DFT results

a free-standing (111) film of 5 cation layers cut from polar orthorhombic (Pca21) HfO2, polar axis c, with 5 H2O taken up on each face per 45 Å² cell by r2SCAN on r2SCAN+rVV10 geometries (remark: not checked against measurements) => relative energy of the parent bulk polymorph, referenced to bulk monoclinic P21/c 61.7 meV per cation
vacuum-separated ZrO2 (001) slab containing 6 cation planes and constructed from the tetragonal structure (space group P42/nmc), planes indexed using lattice constants 3.6, 3.6, 5.2 Å, after adsorption of 1 NH3 on each face of the 26 Å² cell by LDA on r2SCAN+rVV10 geometries (remark: not checked against measurements) => relative energy of the parent bulk polymorph, referenced to bulk monoclinic P21/c 54.7 meV per cation
vacuum-separated Hf0.5Zr0.5O2 (110) slab containing 6 cation planes and constructed from the tetragonal structure (space group P42/nmc), top and bottom each with 1 replacement(s) of one O by 2 F per 26 Å² cell, alternating atomic layers of Hf and Zr, (hkl) in the 3.6 × 3.6 × 5.2 Å setting by r2SCAN on r2SCAN+rVV10 geometries (remark: not checked against measurements) => relative energy of the parent bulk polymorph, referenced to bulk monoclinic P21/c 114.1 meV per cation